First-principles data

Compound; Space group; Case; Functional; Remark; Result
Al3GaN4; #12; -; HSE06+BSE; -; refractive index at 589 nm with excitons 2.394
BeHgTe3Zn; #9; -; GLLB-SC; -; calculated smallest direct gap 1.777 eV
AlC2InZr4; #187; constrained to the MgZr4InC2 lattice; HSEsol; -; calculated band gap 0.00 eV
Al2Pd; #225; +2.4% isotropic strain within the (001) plane; optPBE-vdW; -; "density of states within about 0.2 eV of the Fermi level 0.398 states/eV per atom; mean Fermi velocity 10.27 10⁵ m/s; energy relative to the unstrained cell 7.899 meV/atom; mean in-plane stress, positive in tension 2.914 GPa"
MgLaYAl; F-43m; -; AM05; -; "density of states within about 0.2 eV of the Fermi level 0.689 states/eV per atom; mean Fermi velocity 2.773 10⁵ m/s"
As3In5NSb; #160; -; HSE06; -; formation energy -0.05 eV/atom
LiSr3; #221; -; SCAN; doubtful: it includes the strain energy of another functional's geometry; energy of mixing from Sr and Li in the Fm-3m structure 69.89 meV/atom
Al2InN5Sc2; #166; -; PBEsol; -; formation energy -1.28 eV/atom